Calculated properties

Formula	Symmetry	Case	Method	Surface energy [J/m²]
VNiP	Pnma	(110) surface, ending in P over Ni	r2SCAN meta-GGA	2.02
orthorhombic ErCd3 intermetallic	No. 63	(0 1 0) facet, terminated by 2 Cd, with Er beneath	r2SCAN meta-GGA	0.97
tetragonal Cs3CdCl5 (cesium cadmium chloride)	No. 140	(1 0 0) facet, CsCl2-terminated, with CsCdCl beneath	r2SCAN+rVV10	0.24
orthorhombic MgB2C2 (0 0 1) surface	No. 64	terminated by a half layer of Mg, with BC3, B6C2 and BC3 beneath	r2SCAN meta-GGA	1.65
Sr3Al2P4	C2/c	(101) surface, ending in Al over P	r2SCAN meta-GGA	0.58
corundum-type Ta2Mg4O9 (10-11) surface	No. 165	terminated by O (out of 3 O), with Mg (out of Mg2Ta), O (out of 3 O), 2 O (out of 3 O), MgTa (out of Mg2Ta), 2 O (out of 3 O) and Mg2Ta beneath	r2SCAN meta-GGA	1.38
Ca6InO8	Fm-3m	(111) surface, ending in half a plane of Ca over O	r2SCAN meta-GGA	1.55
Sc5AsSe4	Immm	(011) surface, ending in half a plane of Sc over Se, Sc, Se, Sc and As	r2SCAN meta-GGA	0.82
tetragonal HoFe2Ge2 (holmium iron germanide)	No. 139	(1 0 3) facet, Fe-terminated, with Ge beneath	r2SCAN meta-GGA	1.26
Ca3Ga2P4	C2/c	(100) surface, ending in half a plane of Ca over P	r2SCAN meta-GGA	0.73
orthorhombic CaScO4B (0 1 0) surface	No. 62	terminated by a half layer of CaScO4B, with CaScO4B beneath	r2SCAN meta-GGA	0.93
monoclinic C2H10AlB5N2O10 (0 1 0) surface	No. 7	terminated by H (out of OH), with O (out of OH) and H beneath	r2SCAN+rVV10	0.96
orthorhombic AgPS (0 1 1) surface	No. 62	Ag-terminated, with P beneath	r2SCAN meta-GGA	0.39
Sr3Ru2O7	Ccce	(001) surface, ending in 2 O over Sr3Ru2O3	r2SCAN meta-GGA	1.18
tetragonal PdBa2O2F2 (0 0 1) surface	No. 139	terminated by a half layer of F, with Ba beneath	r2SCAN meta-GGA	0.58
tetragonal LaFe2Ge2 (lanthanum iron germanide)	No. 139	(1 0 1) facet, Ge-terminated, with Fe beneath	r2SCAN meta-GGA	1.25
rhombohedral Bi6NbO12 (bismuth niobium oxide)	No. 148	(11-20) facet, Bi-terminated, with O and O beneath	r2SCAN meta-GGA	0.33
orthorhombic Sc6Zn5Sn intermetallic	No. 65	(1 0 0) facet, Sc6Zn5Sn-terminated, with Sc6Zn5Sn beneath	r2SCAN meta-GGA	1.33
tetragonal CuSrTeF (1 0 0) surface	No. 129	CuSrTeF-terminated, with CuSrTeF beneath	r2SCAN meta-GGA	0.53
triclinic AgMoF6 (silver molybdenum fluoride)	No. 2	(1 -1 1) facet, F-terminated, with 2 F beneath	r2SCAN+U	0.10
WRu3	P63/mmc	(0001) surface, ending in WRu3 over WRu3	r2SCAN meta-GGA	2.58
RhGa3	Cmcm	(001) surface, ending in Ga over RhGa	r2SCAN meta-GGA	1.29
PbSb2O6-type SrSb2O6 (0001) surface	No. 162	terminated by a half layer of Sr, with 3 O beneath	r2SCAN meta-GGA	0.92
monoclinic Tl2Hg3S4 (thallium mercury sulfide)	No. 15	(2 0 -1) facet, S-terminated, with Hg and Tl beneath	r2SCAN+rVV10	0.43
monoclinic SbAsTe3 (2 0 1) surface	No. 12	Te-terminated, with Te and As beneath	r2SCAN+rVV10	0.22
hexagonal SrAgP (strontium silver phosphide)	No. 194	(10-12) facet, AgP-terminated, with 2 Sr beneath	r2SCAN meta-GGA	0.78
trigonal SnNiTeO6 (0001) surface	No. 163	terminated by a half layer of Sn, with 3 O beneath	r2SCAN+U	1.60
orthorhombic CoNi2 intermetallic	No. 71	(0 1 1) facet, terminated by a half layer of Co, with Ni beneath	r2SCAN meta-GGA	2.83
olivine-type Ca2GeO4 (0 1 0) surface	-	terminated by a half layer of Ca, with O beneath	r2SCAN meta-GGA	1.15
alpha-CaSiO3 (1 1 2) surface	No. 15	terminated by O (out of SiO4), with Ca (out of CaSi), O, a half layer of Ca2Si2O4, O, O, Si (out of CaSi), CaO2, SiO3 (out of SiO4) and Ca2SiO2 beneath	r2SCAN meta-GGA	0.86
orthorhombic Rb2AgCl3 (rubidium silver chloride)	No. 62	(1 0 0) facet, Rb-terminated, with Cl beneath	r2SCAN+rVV10	0.36
CoCr2Se4	C2/m	(20-1) surface, ending in Se over Cr	r2SCAN meta-GGA	0.43